Formula	Symmetry	Case	Theory	Remark	Result
baddeleyite-type hafnia	-	carbon at the oxygen position next to sulfur at the oxygen position, net charge -2, at one O lattice position having 4 Hf atoms 2.14 to 2.25 Å away and another having 3 Hf atoms 2.04 to 2.14 Å away	r2SCAN	-	Bader charge of Hf (one atom 3.2 Å from the defect's centre) 2.53 e; Bader charge of Hf (one atom 3.6 Å from the defect's centre) 2.49 e; Bader charge of O (mean over 2 atoms 3.7 Å from the defect's centre, the lower in value of 2 sorts there) -1.35 e; Bader charge of O (one atom 3.7 Å from the defect's centre, the higher in value of 2 sorts there) -1.30 e; Bader charge of O (mean over 2 atoms 4.0 Å from the defect's centre, the lower in value of 2 sorts there) -1.35 e; Bader charge of O (one atom 4.0 Å from the defect's centre, the higher in value of 2 sorts there) -1.29 e
W(110)/m-HfO<sub>2</sub>(010)/W(110) stack with 5.6 extra O atoms per nm²	-	Hf atom (bonded to 6 O at 2.01 to 2.30 Å and 1 N at 2.26 Å; bonded to the added N; 2.7 Å into the monoclinic HfO2(010) from the electrode's outer plane) at interstitial N (1.7 Å into the monoclinic HfO2(010) from the electrode's outer plane) in a stack	r2SCAN	one small model of the interface; atoms move off their sites	Bader charge of Hf (ground state) 2.61 e; gain of electrons on the atom with a core hole (in the bands within about 1 eV of the Fermi level) 0.39
amorphous HfO2 between TiN(001) electrodes with 5.2 more O per nm²	-	Hf atom (bonded to 7 O at 2.03 to 2.82 Å; 3.0 Å from the defect's centre; 2.8 Å into the amorphous HfO2 from the electrode's outer plane) at F on N's site (in the electrode's outer plane) in a stack	r2SCAN	one small model of the interface; the stack has a lower, rebuilt form; includes a wider rearrangement of the stack; atoms move off their sites	Bader charge of Hf (ground state) 2.73 e; gain of electrons on the atom with a core hole (in the bands within about 1 eV of the Fermi level) 0.40
α-cristobalite SiO<sub>2</sub> (101) with silanol number α<sub>OH</sub> = 4.9 nm⁻² (single silanols)	-	Hf atom (in Cl2H2HfN; bonded to N and 2 Cl, and to 2 O of the surface) of the adsorbed product of the step O-HfCl3* + NH3 → O-HfCl2(NH2)* + HCl (earlier: HfCl4 binds at O-H and loses Cl as HCl), areal coverage of 0.61 per square nanometer	r2SCAN on r2SCAN+rVV10 geometries	the product may have lower forms	Bader charge of Hf (ground state) 2.49 e; Bader charge of Hf (with the core hole, counting its charge) 2.57 e; adsorbate's gain of Bader electrons with the core hole (which overstates the charge transfer) 0.30
β-Si3N4(0001) with 6.0 NH2 and 6.0 NH per nm²	-	Hf atom (in AlCl2H5HfN3; bonded to 3 N, and to 4 N of the surface) of the adsorbed product of the step Hf-N-H* + AlCl3 → Hf-N-AlCl2* + HCl (earlier: HfCl4 binds at N-H and loses Cl as HCl, then NH3 replaces the grafted group's Cl with NH2, releasing HCl (three times)), coverage 0.67 per nm²	r2SCAN on r2SCAN+rVV10 geometries	the product may have lower forms	Bader charge of Hf (ground state) 2.47 e; Bader charge of Hf (with the core hole, counting its charge) 2.50 e; adsorbate's gain of Bader electrons with the core hole (which overstates the charge transfer) 0.45
Hf interstitial in a-Ta<sub>4</sub>N<sub>5</sub>	-	initial guess: largest voids, structure relaxed, mean across sites	r2SCAN	a learned potential made the glass	Bader charge of Hf (at rest) 2.06 e; Bader volume of Hf (at rest) 11.5 Å³; magnetic moment of Hf (at rest) 0.0 μB; distance from Hf to its nearest atom (at rest) 2.15 Å
an extra Hf atom in amorphous Ru50Ta50	-	relaxed from the largest voids, mean over sites	r2SCAN	a learned potential made the glass	Bader charge of Hf (at rest) 1.29 e; Bader volume of Hf (at rest) 13.5 Å³; magnetic moment of Hf (at rest) 0.0 μB; distance from Hf to its nearest atom (at rest) 2.58 Å
TiN(111) covered by 2/3 ML O + 1/3 ML OH, both on the N sites that continue the bulk lattice	-	Hf atom (bonded to 4 O, and to O of the surface) of intact adsorbed Hf(OMe)4, areal coverage of 1.08 per square nanometer	r2SCAN on r2SCAN+rVV10 geometries	an idealized termination; the hole is probably overscreened in this small cell	Bader charge of Hf (with the core hole, counting its charge) 2.58 e; adsorbate's gain of Bader electrons with the core hole (which overstates the charge transfer) 0.77
hexagonal tantalum disilicide (TaSi<sub>2</sub>)	P6<sub>2</sub>22	Hf replacing Ta at a stacking fault with (0001) fault plane, one half-crystal displaced by 1/6[2-1-10] relative to the other	r2SCAN	-	Bader charge of Hf (on the site nearest the fault plane) 1.36 e; distance from Hf to its nearest atom (on the site nearest the fault plane) 2.666 Å; Bader charge of Hf (far from the fault) 1.35 e; distance from Hf to its nearest atom (far from the fault) 2.631 Å; relaxation volume (far from the fault) 4.0 Å³
tetragonal titanium trialuminide (TiAl<sub>3</sub>)	I4/mmm	hafnium diffusion via vacancies, substitutional on the Al site, paired with V_Al	r2SCAN	-	Bader charge of Hf (in the lowest state) 0.67 e; magnetic moment of Hf (in the lowest state) 0.03 μB; relaxation volume (in the lowest state) 3.4 Å³; shortest Hf-Ti distance (in the lowest state) 2.82 Å; shortest Hf-Al distance (in the lowest state) 2.82 Å
one Hf atom on a free-standing trigonal-prismatic (1H) TaS<sub>2</sub> monolayer missing one S atom from its upper face	-	adsorbed state for incidence from below	rev-vdW-DF2	-	Bader charge of Hf 1.61 e; Hirshfeld moment of Hf 0.00 μB; net spin moment 0 μB; shortest Hf-S distance 2.31 Å; shortest Hf-Ta distance 3.10 Å
pristine wurtzite ZnO(10-10)	-	Hf atom (in C9H24HfN3; bonded to 3 N, and to 2 O of the surface) of the adsorbed product of the step Hf(NEtMe)4 → Hf(NEtMe)3* + NEtMe*, areal coverage of 0.75 per square nanometer	r2SCAN on r2SCAN+rVV10 geometries	the product may have lower forms	Bader charge of Hf (ground state) 2.44 e; Bader charge of Hf (with the core hole, counting its charge) 2.46 e; adsorbate's gain of Bader electrons with the core hole (which overstates the charge transfer) 0.42
hydroxylated (0001) surface of hexagonal La<sub>2</sub>O<sub>3</sub> with 10.0 OH groups per nm²	-	Hf atom (in C6H18HfN3; bonded to 3 N, and to 3 O of the surface) of the adsorbed product of the step O-H* + Hf(NMe2)4 → O-Hf(NMe2)3* + HNMe2, areal coverage of 0.83 per square nanometer	r2SCAN on r2SCAN+rVV10 geometries	one of several forms of this termination; the surface is metastable, as it has a lower form; the product may have lower forms; a little less sure, as it converged slowly	Bader charge of Hf (with the core hole, counting its charge) 2.55 e; adsorbate's gain of Bader electrons with the core hole (which overstates the charge transfer) 0.35
AlN(10-10) with 1 ML of NH<sub>2</sub> on Al and 1 ML of H on N (1 ML = one per top-layer atom of that element)	-	Hf atom (in C6H18HfN3; bonded to 3 N, and to 2 N of the surface) of the adsorbed product of the step N-H* + Hf(NMe2)4 → N-Hf(NMe2)3* + HNMe2, areal coverage of 1.08 per square nanometer	r2SCAN on r2SCAN+rVV10 geometries	the product may have lower forms	Bader charge of Hf (ground state) 2.40 e; Bader charge of Hf (with the core hole, counting its charge) 2.40 e; adsorbate's gain of Bader electrons with the core hole (which overstates the charge transfer) 0.31
hydroxyl-terminated α-Al<sub>2</sub>O<sub>3</sub>(0001) at a bridging OH coverage of 15.3 nm⁻²	-	Hf atom (in Cl2HHfO; bonded to O and 2 Cl, and to 3 O of the surface) of the adsorbed product of the step O-HfCl3* + H2O → O-HfCl2(OH)* + HCl (earlier: HfCl4 binds at O-H and loses Cl as HCl), areal coverage of 0.73 per square nanometer	r2SCAN on r2SCAN+rVV10 geometries	the product may have lower forms	Bader charge of Hf (ground state) 2.58 e; Bader charge of Hf (with the core hole, counting its charge) 2.68 e; adsorbate's gain of Bader electrons with the core hole (which overstates the charge transfer) 0.39
HfO<sub>2</sub> (amorphous) contacted on both sides by TaN(001)	-	Hf atom (bonded to 7 O at 2.01 to 2.71 Å and 1 N at 2.63 Å; 2.8 Å into the amorphous HfO2 from the electrode's outer plane) in a stack	r2SCAN	one small model of the interface	Bader charge of Hf (ground state) 2.67 e; gain of electrons on the atom with a core hole (in the bands within about 1 eV of the Fermi level) 0.59